{"compound": "ZnTl2MgF6", "space_group": "No. 123", "method": "GGA-PBEsol", "bulk modulus B_0 [GPa]": 80}
{"compound": "PtPd5Cu6", "space_group": "Cmmm", "method": "GGA-PBEsol", "bulk modulus B_0 [GPa]": 192}
{"compound": "GaAl3Cu8Y2", "space_group": "No. 115", "method": "SevenNet-l3i5 (machine-learned potential)", "bulk modulus B_0 [GPa]": 111}
{"compound": "InAl3N2P2", "space_group": "P3m1", "method": "GGA-PBEsol", "bulk modulus B_0 [GPa]": 106}
{"compound": "Pt4TaHf3Si4", "space_group": "No. 6", "method": "PET-OMAD-S (machine-learned potential)", "bulk modulus B_0 [GPa]": 197}
{"compound": "NbW2Mo3", "space_group": "Cmmm", "method": "PET-MAD-S 1.6 (machine-learned potential)", "bulk modulus B_0 [GPa]": 189}
{"compound": "ZrTeSe4", "space_group": "No. 12", "method": "MACE-MPA-0+D3(BJ) (machine-learned potential)", "bulk modulus B_0 [GPa]": 28}
{"compound": "V2Ta2CN3", "space_group": "No. 156", "method": "GGA-PBEsol", "bulk modulus B_0 [GPa]": 237}
{"compound": "lithium orthoniobate", "space_group": "No. 31", "method": "SevenNet-l3i5 (machine-learned potential)", "bulk modulus B_0 [GPa]": 58}
{"compound": "CdHgZn2Se4", "space_group": "Pm", "method": "Stillinger-Weber (force field)", "bulk modulus B_0 [GPa]": 60}
{"compound": "In2Rb2SeS3", "space_group": "No. 6", "method": "SevenNet-l3i5 (machine-learned potential)", "bulk modulus B_0 [GPa]": 37}
{"compound": "PdCo3Ti4", "space_group": "No. 166", "method": "MACE-MPA-0 (machine-learned potential)", "bulk modulus B_0 [GPa]": 154}
{"compound": "CuScOS", "space_group": "No. 166", "method": "GGA-PBEsol", "bulk modulus B_0 [GPa]": 137}
{"compound": "Cu2TlCsCl4", "space_group": "No. 23", "method": "PET-OMAD-S+D3(BJ) (machine-learned potential)", "remark": "doubtful: it relaxed to a cell whose proportions differ from the given one's by over 8%", "bulk modulus B_0 [GPa]": 17}
{"compound": "Ga4InAl3P6Sb2", "space_group": "No. 6", "method": "PET-OMat-S (machine-learned potential)", "bulk modulus B_0 [GPa]": 64}
{"compound": "TaNb3C2", "space_group": "Pmc21", "method": "r²SCAN", "bulk modulus B_0 [GPa]": 247}
{"compound": "Mo2ZrHf3Si4", "space_group": "No. 38", "method": "GGA-PBEsol", "bulk modulus B_0 [GPa]": 182}
{"compound": "CuCo3", "space_group": "No. 59", "method": "EAM (force field)", "bulk modulus B_0 [GPa]": 172}
{"compound": "ordered PtSe0.5S0.5", "space_group": "No. 123", "method": "BEEF-vdW", "bulk modulus B_0 [GPa]": 123}
{"compound": "Zn3Cd3S2Te2Se2", "space_group": "No. 6", "method": "Stillinger-Weber (force field)", "bulk modulus B_0 [GPa]": 63}
{"compound": "Sc2HfPd3Ge3", "space_group": "Amm2", "method": "GGA-PBEsol", "bulk modulus B_0 [GPa]": 146}
{"compound": "HfSc3LuN4", "space_group": "No. 8", "method": "PET-OMat-S (machine-learned potential)", "bulk modulus B_0 [GPa]": 152}
{"compound": "ordered Cs0.4Li0.6I", "space_group": "No. 12", "method": "MACE-MPA-0 (machine-learned potential)", "bulk modulus B_0 [GPa]": 10}
{"compound": "Bi2Hf2CdMg", "space_group": "No. 63", "method": "PET-OMat-S (machine-learned potential)", "bulk modulus B_0 [GPa]": 62}